crystal	space group	case	functional	remark	result
bixbyite Sc₂O₃	-	Al–vacancy defect pair (Al_Sc–V_O), 0 charge state, on the 6-fold coordinated Sc site (Sc–O = 2.12 Å)	DFT (r2SCAN)	such values missed their lab check	O 1s core-electron binding energy shift ΔCEBE referenced to defect-free bulk (initial-state model, mean of 2 atoms at a distance of 2.0 Å from the defect centre) 0.02 eV; O 1s core-electron binding energy shift ΔCEBE referenced to defect-free bulk (initial-state model, mean of 2 atoms at a distance of 2.4 Å from the defect centre) -0.08 eV; initial-state ΔBE(O 1s) vs. defect-free crystal (single atom at r = 3.0 Å from defect center) -0.06 eV; initial-state ΔBE(O 1s) vs. defect-free crystal (single atom at r = 3.2 Å from defect center) 0.05 eV; initial-state ΔBE(O 1s) vs. defect-free crystal (single atom at r = 3.3 Å from defect center) 0.01 eV; O 1s core-electron binding energy shift ΔCEBE referenced to defect-free bulk (initial-state model, mean of 2 atoms at a distance of 3.5 Å from the defect centre) 0.04 eV
MgO	Fm-3m, No. 225	Cu incorporated on the Mg sublattice (Cu_Mg), charge state -1	DFT (r2SCAN)	such values missed their lab check	O 1s core-electron binding energy shift ΔCEBE referenced to defect-free bulk (initial-state model, mean of 6 atoms at a distance of 2.2 Å from the defect centre) -0.62 eV
α-Al₂O₃	-	Cl–Ge defect pair (Cl_O–Ge_Al), charge state -2	DFT (r2SCAN)	such values missed their lab check	O 1s core-electron binding energy shift ΔCEBE referenced to defect-free bulk (initial-state model, mean of 2 atoms at a distance of 3.6 Å from the defect centre) -0.70 eV; initial-state ΔBE(O 1s) vs. defect-free crystal (single atom at r = 3.8 Å from defect center) -0.44 eV; initial-state ΔBE(O 1s) vs. defect-free crystal (single atom at r = 4.1 Å from defect center) -0.48 eV; initial-state ΔBE(O 1s) vs. defect-free crystal (single atom at r = 5.0 Å from defect center) -1.12 eV; O 1s core-electron binding energy shift ΔCEBE referenced to defect-free bulk (initial-state model, mean of 2 atoms at a distance of 5.6 Å from the defect centre) -1.06 eV
baddeleyite-type HfO₂	-	Ba–Si defect pair (Ba_Hf–Si_Hf), charge state -2	DFT (r2SCAN)	such values missed their lab check	initial-state ΔBE(O 1s) vs. defect-free crystal (single atom at r = 3.3 Å from defect center) -0.86 eV; initial-state ΔBE(O 1s) vs. defect-free crystal (single atom at r = 3.4 Å from defect center) -1.00 eV; initial-state ΔEB(O 1s), defective minus perfect crystal, for a single atom 3.5 Å from the defect centre (lower signed value of 2 site types there) -1.33 eV; O 1s BE(defective) − BE(pristine), initial state only, single atom, higher-valued of 2 kinds of site at 3.5 Å from the defect centre 0.18 eV; initial-state ΔBE(O 1s) vs. defect-free crystal (single atom at r = 3.6 Å from defect center) -1.06 eV; initial-state ΔBE(O 1s) vs. defect-free crystal (single atom at r = 4.2 Å from defect center) -0.81 eV
HfZrO4	Pc	Ga on Hf's site next to N on O's site, polar orthorhombic phase, Hf and Zr in alternate (001) planes, charge +2, on the O site with 2 Hf at 2.12 to 2.24 Å and 2 Zr at 2.15 to 2.26 Å	DFT (r2SCAN)	such values missed their lab check	initial-state ΔEB(O 1s), defective minus perfect crystal, for a single atom 3.3 Å from the defect centre (lower signed value of 2 site types there) 0.35 eV; O 1s BE(defective) − BE(pristine), initial state only, single atom, higher-valued of 2 kinds of site at 3.3 Å from the defect centre 0.48 eV; initial-state ΔBE(O 1s) vs. defect-free crystal (single atom at r = 3.4 Å from defect center) 0.16 eV; initial-state ΔBE(O 1s) vs. defect-free crystal (single atom at r = 4.8 Å from defect center) 0.47 eV
bixbyite In₂O₃	-	Ga–Zn defect pair (Ga_In–Zn_In), net charge -1, on 6-fold In (In–O distance 2.18 Å) and 6-fold In (In–O distances 2.13 to 2.23 Å) sites	DFT (r2SCAN)	such values missed their lab check	O 1s core-electron binding energy shift ΔCEBE referenced to defect-free bulk (initial-state model, mean of 2 atoms at a distance of 1.4 Å from the defect centre) -0.74 eV; initial-state ΔBE(O 1s) vs. defect-free crystal (single atom at r = 2.6 Å from defect center) -0.42 eV; initial-state ΔBE(O 1s) vs. defect-free crystal (single atom at r = 2.7 Å from defect center) -0.56 eV; initial-state ΔEB(O 1s), defective minus perfect crystal, for a single atom 2.8 Å from the defect centre (lower signed value of 2 site types there) -0.59 eV; O 1s BE(defective) − BE(pristine), initial state only, single atom, higher-valued of 2 kinds of site at 2.8 Å from the defect centre -0.42 eV; initial-state ΔBE(O 1s) vs. defect-free crystal (single atom at r = 3.1 Å from defect center) -0.61 eV
α-quartz GeO₂	-	germanium–oxygen divacancy (V_Ge–V_O), charge state -2	DFT (r2SCAN)	such values missed their lab check; an unsure alignment	initial-state ΔBE(O 1s) vs. defect-free crystal (single atom at r = 0.7 Å from defect center) -1.04 eV; initial-state ΔBE(Ge 2p) vs. defect-free crystal (single atom at r = 1.2 Å from defect center) -0.72 eV; initial-state ΔBE(Ge 2p) vs. defect-free crystal (single atom at r = 2.2 Å from defect center) -0.93 eV; O 1s core-electron binding energy shift ΔCEBE referenced to defect-free bulk (initial-state model, mean of 2 atoms at a distance of 2.4 Å from the defect centre) -0.99 eV; initial-state ΔBE(O 1s) vs. defect-free crystal (single atom at r = 2.5 Å from defect center) -0.88 eV; initial-state ΔBE(O 1s) vs. defect-free crystal (single atom at r = 3.0 Å from defect center) -1.02 eV
wurtzite BeO	P63mc	vacancy of O next to interstitial H, charge +1	DFT (r2SCAN)	such values missed their lab check; the H fills the vacancy	O 1s core-electron binding energy shift ΔCEBE referenced to defect-free bulk (initial-state model, mean of 11 atoms at a distance of 2.7 Å from the defect centre) 0.79 eV
monoclinic ZrO2	P21/c	Hf on Zr's site next to Sc on Zr's site, charge -1	DFT (r2SCAN)	such values missed their lab check	initial-state ΔEB(O 1s), defective minus perfect crystal, for a single atom 1.4 Å from the defect centre (lower signed value of 2 site types there) -0.41 eV; O 1s BE(defective) − BE(pristine), initial state only, single atom, higher-valued of 2 kinds of site at 1.4 Å from the defect centre -0.32 eV; initial-state ΔEB(O 1s), defective minus perfect crystal, for a single atom 2.4 Å from the defect centre (lower signed value of 2 site types there) -0.34 eV; O 1s BE(defective) − BE(pristine), initial state only, single atom, higher-valued of 2 kinds of site at 2.4 Å from the defect centre -0.19 eV; initial-state ΔEB(O 1s), defective minus perfect crystal, for a single atom 2.9 Å from the defect centre (lower signed value of 2 site types there) -0.39 eV; O 1s BE(defective) − BE(pristine), initial state only, single atom, higher-valued of 2 kinds of site at 2.9 Å from the defect centre -0.17 eV
cubic Y₂O₃	Ia-3, No. 206	F–Hf defect pair (F_O–Hf_Y), 0 charge state, on the yttrium site with 6 oxygen neighbors between 2.25 and 2.33 Å	DFT (r2SCAN)	such values missed their lab check	initial-state ΔBE(O 1s) vs. defect-free crystal (single atom at r = 2.4 Å from defect center) 0.35 eV; initial-state ΔEB(O 1s), defective minus perfect crystal, for a single atom 2.9 Å from the defect centre (lower signed value of 2 site types there) -0.25 eV; O 1s BE(defective) − BE(pristine), initial state only, single atom, higher-valued of 2 kinds of site at 2.9 Å from the defect centre 0.43 eV; initial-state ΔEB(O 1s), defective minus perfect crystal, for a single atom 3.1 Å from the defect centre (lower signed value of 2 site types there) -0.14 eV; O 1s BE(defective) − BE(pristine), initial state only, single atom, higher-valued of 2 kinds of site at 3.1 Å from the defect centre 0.29 eV; initial-state ΔBE(O 1s) vs. defect-free crystal (single atom at r = 3.6 Å from defect center) 0.41 eV
HfSiO₄	I4₁/amd, No. 141	F–Y defect pair (F_O–Y_Hf), charge state 0	DFT (r2SCAN)	such values missed their lab check	average initial-state O 1s core-level shift (CLS, binding-energy scale) from pristine bulk for 2 atoms in the shell 3.5 Å from the defect center, lower in value of the shell's 2 environments 0.34 eV; O 1s BE(defective) − BE(pristine), initial state only, single atom, higher-valued of 2 kinds of site at 3.5 Å from the defect centre 0.44 eV